DFT results

Formula; Symmetry; Theory; Remark; Result
Ir9VW2; P4/mmm; DFT (r2SCAN); -; "plasma frequency 5.13 eV; rms Fermi velocity 5.20 ×10⁵ m/s; resistivity times mean free path 10.7 ×10⁻¹⁶ Ω m²; lowest plasma frequency 4.67 eV; highest plasma frequency 5.35 eV; resistivity times mean free path along best axis 9.99 ×10⁻¹⁶ Ω m²"
CaHfPd2; P4/mmm; DFT (r2SCAN); -; "shear modulus 35.8 GPa; Young's modulus 94.6 GPa; Poisson ratio 0.32; density 8.85 g/cm³; hydrostatic bulk modulus 87.3 GPa; universal anisotropy index 0.24"
CeCs3F7; Cm; DFT (r2SCAN); -; "field gradient Vzz (Ce) 0.52 ×10²¹ V/m²; field gradient's asymmetry (Ce) 0.61"
Bi3PoCl7; P3m1; r2SCAN+rVV10; -; "electron mass (in the ab plane) 0.38 m_e; electron mass (along c) 2.6 m_e"
Sr2Pt2In3Sn; Cm; DFT (r2SCAN); -; energy of formation -0.80 eV per atom
Al9Ca2Sr; R-3m; DFT (r2SCAN); -; calculated band gap 0.00 eV
Er3Ru2Ge3; Cmcm; DFT (r2SCAN); -; "shear modulus 63.7 GPa; Young's modulus 161 GPa; Poisson ratio 0.27; density 9.83 g/cm³; hydrostatic bulk modulus 115 GPa; universal anisotropy index 0.15"
CaY2Zn2; P4/mbm; DFT (r2SCAN); -; "colour CIELAB (L*) 79; colour CIELAB (a*) 1; colour CIELAB (b*) 5; colour CIELAB (C*) 5"
Al4PdPt3Y2; P-4m2; DFT (r2SCAN); -; "width of hyperbolic range 0.00 eV; mean interband ε2 from 800 to 2500 nm 39"
KCr5S8; C2/m; DFT (r2SCAN); -; "hole mass (at 14° from [10−1]) 0.69 m_e; hole mass (along b) 2.2 m_e"
Cs3KO6Po2; P-3m1; r2SCAN+rVV10; -; "nearest neighbours (Po–O) 1.96 Å; nearest neighbours (K–O) 2.70 Å; nearest neighbours (Cs–O) 3.04 Å"
P3SZr2; P4mm; DFT (r2SCAN); -; "elastic constant (C11) 224 GPa; elastic constant (C12) 90.0 GPa; elastic constant (C13) 82.3 GPa; elastic constant (C33) 248 GPa; elastic constant (C44) 71.3 GPa; elastic constant (C66) 93.8 GPa"
C6H10N3O11P2Tb; C2/c; r2SCAN+rVV10; -; "elastic constant (C11) 97.0 GPa; elastic constant (C12) 18.5 GPa; elastic constant (C13) 14.1 GPa; elastic constant (C22) 51.7 GPa; elastic constant (C23) 13.7 GPa; elastic constant (C33) 82.5 GPa"
Mg2PdPt6; P42/mnm; DFT (r2SCAN); -; states at the Fermi level 0.52 per eV per atom
AuGa2SrZn; I-4m2; DFT (r2SCAN); -; "unscreened plasma energy of free electrons 5.96 eV; least unscreened plasma energy over polarisations 5.85 eV; lowest plasmon 12.09 eV; plasmonic quality −ε1/ε2 at 633 nm 0.27; sunlight absorbed by an opaque piece 35 %; daylight through a 10 nm film 28 %"
Ca2NiPdSn4; Amm2; DFT (r2SCAN); -; "shear modulus 29.0 GPa; Young's modulus 75.6 GPa; Poisson ratio 0.31; density 6.65 g/cm³; hydrostatic bulk modulus 62.4 GPa; universal anisotropy index 0.92"
Y2MgRhO6; P21/c; hybrid DFT (HSE06); -; calculated band gap 1.66 eV
AlLa3Si2; Pnma; DFT (r2SCAN); -; "plasma frequency 1.24 eV; rms Fermi velocity 1.61 ×10⁵ m/s; resistivity times mean free path 55.4 ×10⁻¹⁶ Ω m²; lowest plasma frequency 0.94 eV; highest plasma frequency 1.59 eV; resistivity times mean free path along best axis 35.8 ×10⁻¹⁶ Ω m²"
N2Te3Y4; P21/c; r2SCAN+rVV10; -; distance to the next valence band 0.15 eV
Pb2ZnPuO8; C2/m; DFT (r2SCAN); -; "nearest neighbours (Pu–O) 1.85 Å; nearest neighbours (Zn–O) 1.95 Å; nearest neighbours (Pb–O) 2.14 Å"
Ni2Se2Y5; Cmce; DFT (r2SCAN); -; "plasma frequency 1.87 eV; rms Fermi velocity 2.13 ×10⁵ m/s; resistivity times mean free path 32.5 ×10⁻¹⁶ Ω m²; lowest plasma frequency 1.25 eV; highest plasma frequency 2.25 eV; resistivity times mean free path along best axis 23.9 ×10⁻¹⁶ Ω m²"
Ag2SbSe4Y; P2/m; DFT (r2SCAN); -; "field gradient Vzz (Y) 1.73 ×10²¹ V/m²; field gradient's asymmetry (Y) 0.33; field gradient Vzz (Sb) -1.71 ×10²¹ V/m²; field gradient's asymmetry (Sb) 0.68; quadrupole coupling size (Sb) 22.5 MHz; highest NQR line (Sb) 6.26 MHz"
Ca5MgPd6; Immm; DFT (r2SCAN); metallic, and in good metals electrons carry most of the heat; "bulk over shear modulus 2.89; longitudinal sound speed 4.04 km/s; transverse sound speed 1.97 km/s; mean sound speed 2.21 km/s; Debye temperature 240 K; minimum lattice thermal conductivity 0.59 W/(m K)"
BaLa4Te5; C2/m; r2SCAN+rVV10; -; "interband ε2 (3 eV) 2.0; interband ε2 (5 eV) 9.3"